DFT results

r²SCAN run on La2Th3CN4 (R-3m) finished: theoretical density = 9.48 g/cm^3, signed distance to the hull of all other phases (positive above) = 3 meV atom⁻¹, cohesive energy per atom = 6.68 eV/atom, N(EF) = 0.27 per eV per atom
r²SCAN run on Co13Ni3 (Amm2) finished: theoretical density = 9.20 g/cm^3, signed distance to the hull of all other phases (positive above) = 25 meV atom⁻¹, cohesive energy per atom = 4.70 eV/atom, N(EF) = 0.73 per eV per atom
r²SCAN run on triclinic ZnIn6Al2SnN10 (P1) finished: theoretical density = 6.33 g/cm^3, signed distance to the hull of all other phases (positive above) = 25 meV atom⁻¹
r²SCAN run on cubic NdEuNi4 (F-43m) finished: theoretical density = 9.33 g/cm^3, signed distance to the hull of all other phases (positive above) = 17 meV atom⁻¹, N(EF) = 1.02 per eV per atom
r²SCAN run on Ba3NTe (Cmcm) finished: theoretical density = 5.23 g/cm^3, signed distance to the hull of all other phases (positive above) = 98 meV atom⁻¹, cohesive energy per atom = 3.75 eV/atom, N(EF) = 0.32 per eV per atom
r2SCAN+rVV10 run on Na8As2S (C2/m) finished: theoretical density = 2.36 g/cm^3, signed distance to the hull of all other phases (positive above) = 34 meV atom⁻¹, cohesive energy per atom = 2.37 eV/atom
r²SCAN run on rhombohedral Mo2OS3 (R3m) finished: theoretical density = 4.76 g/cm^3, cohesive energy per atom = 5.03 eV/atom
r²SCAN run on tetragonal Ti2Ir2SnS (I-42d) finished: theoretical density = 9.79 g/cm^3, signed distance to the hull of all other phases (positive above) = 258 meV atom⁻¹, cohesive energy per atom = 5.72 eV/atom
PBEsol run on orthorhombic CdSnF4 (Pnna) finished: theoretical density = 5.62 g/cm^3, signed distance to the hull of all other phases (positive above) = 29 meV atom⁻¹
rev-vdW-DF2 run on TiNb4Mo3Te (P4/nmm) finished: theoretical density = 8.64 g/cm^3, signed distance to the hull of all other phases (positive above) = 67 meV atom⁻¹, N(EF) = 0.55 per eV per atom
r²SCAN run on CsSn2Ge3 (C2/m) finished: theoretical density = 5.74 g/cm^3, signed distance to the hull of all other phases (positive above) = 108 meV atom⁻¹, cohesive energy per atom = 3.19 eV/atom, N(EF) = 0.24 per eV per atom
r²SCAN run on orthorhombic Zr2MnFeSi2 (Pmc21) finished: theoretical density = 6.15 g/cm^3, signed distance to the hull of all other phases (positive above) = 12 meV atom⁻¹, cohesive energy per atom = 5.49 eV/atom, N(EF) = 0.50 per eV per atom
r²SCAN run on tetragonal Be4PaN4 (I41/amd) finished: theoretical density = 6.42 g/cm^3, signed distance to the hull of all other phases (positive above) = 196 meV atom⁻¹, cohesive energy per atom = 5.70 eV/atom
r2SCAN+rVV10 run on AgCd2AlS4 (Pmn21) finished: theoretical density = 4.40 g/cm^3, signed distance to the hull of all other phases (positive above) = -2 meV atom⁻¹, cohesive energy per atom = 3.58 eV/atom
r²SCAN run on monoclinic Nb2WRe5N12 (Cm) finished: theoretical density = 10.96 g/cm^3, signed distance to the hull of all other phases (positive above) = 115 meV atom⁻¹, cohesive energy per atom = 6.08 eV/atom, N(EF) = 0.19 per eV per atom
r²SCAN run on orthorhombic MoCr2C2 (Pnma) finished: theoretical density = 7.76 g/cm^3, signed distance to the hull of all other phases (positive above) = 59 meV atom⁻¹, cohesive energy per atom = 5.57 eV/atom, N(EF) = 0.57 per eV per atom